[ωB97X-D3(BJ)] gaseous Mg(thd), name: (2,2,6,6-tetramethyl-3,5-heptanedionato)magnesium: Hirshfeld charge on the Mg atom = 0.30 e, Hirshfeld charge on the 2,2,6,6-tetramethyl-3,5-heptanedionato ligand = -0.30 e, Hirshfeld spin population on the Mg atom = 0.94, Hirshfeld spin population on the 2,2,6,6-tetramethyl-3,5-heptanedionato ligand = 0.06
[HSE06-D3(BJ)//r2SCAN+rVV10] otherwise clean Si(001)-2×1, with one Ge atom just under the site, reaction GeH3* → GeH2* + H* (decomposition of an adsorbed fragment; the group's H moves to a surface Si atom that is two bonds from its site, and its Ge atom bonds to a surface Si atom that is three or more bonds from its site) at the two atoms of one dimer (Si-GeH3 and Si-H), 2.36 nm² cell (remark: not checked against measurements): reaction energy (to the product, at the best site found) = -1.02 eV
[transition-state theory on r2SCAN-D4//PBE0-D3(BJ)] gas-phase reaction SiMe4 + H2S → SiMe3(SH) + CH4 (remark: not checked against measurements; the barrier from the reactants' complex may be much higher): log10 of the rate per molecule in s⁻¹ under 100 Pa of the co-reactant (200 °C) = -19.0, log10 of the rate per molecule in s⁻¹ under 100 Pa of the co-reactant (300 °C) = -15.1, log10 of the rate per molecule in s⁻¹ under 100 Pa of the co-reactant (400 °C) = -12.4
[HSE] wurtzite gallium nitride, arsenic-for-gallium substitution (AsGa), in its lowest form at each charge (remark: not checked against measurements): change in formation energy at a hydrostatic volume change of -1.5% (charge +2, Fermi level at the valence band top) = 3 meV, change in formation energy at a hydrostatic volume change of +1.5% (charge +2, Fermi level at the valence band top) = -4 meV, change in formation energy at -2% biaxial strain in the (001) plane (charge +2, Fermi level at the valence band top) = 140 meV, change in formation energy at +2% biaxial strain in the (001) plane (charge +2, Fermi level at the valence band top) = 142 meV, change in formation energy at -1% strain under uniaxial stress along [100] (charge +2, Fermi level at the valence band top) = 97 meV, change in formation energy at +1% strain under uniaxial stress along [100] (charge +2, Fermi level at the valence band top) = 50 meV